Calculated properties

SiCl3OCH(CH3)2(ads) → SiCl2OCH(CH3)2(ads) + Cl(ads) on C54-TiSi2(131) (Si/Ti termination, a < b < c) | rev-vdW-DF2 | Si-Cl distance in the transition state (breaking bond): 2.17 Å | magnitude of the transition state's imaginary frequency (rigid slab): 122 cm-1 | net Bader charge on the adsorbate in the transition state: -0.30 e | zero-point correction to the forward barrier: -0.02 eV
alpha-quartz SiO2, complex of a P-for-Si substitution and a vacant O site, charge state 0, total spin 1/2, approximate point group C1 | DD-PBE0 on HSE06 geometries | net spin on all the O atoms: 0.28 electrons | net spin on all the P atoms: 0.28 electrons | net spin on all the Si atoms: 0.44 electrons
aqueous-phase scission of the silicon–oxygen bond in SiF3-OSi(OH)F2 (a molecular model for SiO2) by the OH⁻ ion, explicit solvation by 3 further H2O, 1 mol dm⁻³ etchant, by an associative mechanism | LC-ωPBE-D3(BJ)/SMD//B3LYP-D4 (remark: this method missed its lab check; no saddle was found, so a constrained structure stands in for it) | Gibbs energy of the first transition state relative to the separated reactants (Si-O forms, 25 °C): -35.0 kJ/mol
single Cr atom on freestanding pristine monolayer GaSe, landing site, 64 atoms in the sheet supercell | r²SCAN+rVV10 | highest filled level relative to the vacuum (on the atom's side): -5.24 eV | lowest empty level relative to the vacuum (on the atom's side): -3.59 eV
product complex of the gas-phase silylation Ru(CH3)Cp(CO)2 + SiH4 → Ru(SiH3)(CH3)(CO)2 + CpH, in the singlet electronic state | PW6B95-D3(BJ)//ωB97X-D3(BJ) (remark: not checked against measurements) | enthalpy at 298 K relative to the separated reactants: 49.8 kJ/mol
amorphous Si3N4 with 4.3 NH2 and 4.3 NH per 100 Å² of surface, reaction [C5H7O2]* + TiCl4 → Cl* + [C5H7O2]TiCl3 at a full inhibitor layer of acetylacetone (enol) (bound by Hacac + NH2* → C5H7O2* + NH3; 3.4 per nm²), less one molecule per cell,, 1.16 nm² surface unit cell | rev-vdW-DF2//r²SCAN+rVV10 (remark: not checked against measurements; its edge-sharing tetrahedra may be unusually reactive; one patch of a glass that a learned potential made; the slab has a lower form) | transition-state energy (relative to the separated reactants): 1.66 eV | activation barrier (from the adsorbed state): 2.60 eV | reaction energy (from the separated reactants to the adsorbed products): 0.12 eV | reaction energy (from the separated reactants to the separated products): -0.19 eV
O-site Cl dopant in a-InGaZnO4, oxygen site, original nearest neighbors: Zn 1.91 Å, In 2.16 Å, In 2.16 Å, In 2.29 Å | r²SCAN (remark: a learned potential made the glass; not checked against measurements; one site in one model) | reaction energy of filling the O vacancy (negative if favourable) (from ½Cl2, charge 0 when empty and +1 when filled, Fermi level at the conduction band minimum): -1.42 eV | reaction energy of filling the O vacancy (negative if favourable) (from ½Cl2, charge +2 when empty and +1 when filled, Fermi level at the conduction band minimum): -1.94 eV
amorphous Si28B24N54C8H10 cell representing SiBCN with 8 at.% H, one H2 molecule | r²SCAN+rVV10 (remark: not checked against measurements; the glass is a bond-switching model; for the intact gas, which may also react with the glass) | solution energy at the lowest site (from the free gas, negative if bound, median over 5 cells): -0.18 eV | solution energy at the lowest site with zero-point energy (from the free gas, negative if bound, median over 5 cells): -0.11 eV
a-Al2O3 (7.2 OH/nm²), reaction O-H* + Mo(NtBu)2(NMe2)2 → O-Mo(NtBu)2(NMe2)* + HNMe2 (Mo(NtBu)2(NMe2)2 = bis(tert-butylimido)bis(dimethylamido)molybdenum) at a full inhibitor layer of bis(dimethylamino)dimethylsilane (bound by SiMe2(NMe2)2 + H* → SiC4H12N* + C2H7N; 1.8 per nm²), cell footprint 1.11 nm², gas pressure set to 10 Pa | transition-state theory on ωB97M-V//r²SCAN+rVV10 (remark: not checked against measurements; an unconfirmed saddle; crowded by its periodic images; one patch of a glass that a learned potential made; the slab has a lower form; with estimated vibrations) | Arrhenius activation energy of the reaction from the adsorbed state (250 °C): 1.07 eV | log10 of the rate constant of the reaction from the adsorbed state in s⁻¹ (250 °C): -0.8
amorphous hydrogenated silicon carbide (a-SiC:H) containing 42 at.% hydrogen (Si40C44H60 model), reaction Si-Si + NH3 → Si-NH2 + H-Si of one molecule with one Si-Si bond, at one 2.39 Å bond picked for a low product, with the attacked Si bonded to 1 H, 2 C and 1 Si, and the leaving Si to 2 C and 2 Si at angles of 95°, 115° and 130° to the bond | transition-state theory on r²SCAN+rVV10 (remark: not checked against measurements; the glass is a bond-switching model; other bonds change too; may be several orders of magnitude too high; no tunnelling or back reaction) | log10 of the rate constant in s⁻¹ (once the molecule is beside the bond, 25 °C): -41.4 | log10 of the rate per bond in s⁻¹ (in equilibrium with the gas at 1 bar, 25 °C): -49.1
gas-phase reaction AlH2(NEt2) → AlH(NEt2) + H | ωB97M-V//PBE0-D3(BJ) (remark: not checked against measurements) | bond dissociation enthalpy at 298 K: 367.6 kJ/mol | Gibbs energy of reaction at 298 K and 1 bar: 331 kJ/mol | Gibbs energy of reaction at 500 K and 1 bar: 306 kJ/mol | Gibbs energy of reaction at 700 K and 1 bar: 280 kJ/mol
a-HfO2 (6.7 OH/nm²), reaction O-H* + Hf(NMe2)4 → O-Hf(NMe2)3* + HNMe2 (Hf(NMe2)4 = tetrakis(dimethylamido)hafnium) at a full inhibitor layer of butylphosphonic acid (bound by BuPO3H2 + OH* → PC4H10O3* + H2O; 3.3 per nm²), less one molecule per cell,, 1.19 nm² surface unit cell | r²SCAN+rVV10 (remark: one patch of a glass that a learned potential made) | reacting H-N distance at the transition state: 1.33 Å | reacting Hf-O distance at the transition state: 3.29 Å | reacting O-H distance at the transition state: 1.19 Å | reacting Hf-N distance at the transition state: 2.15 Å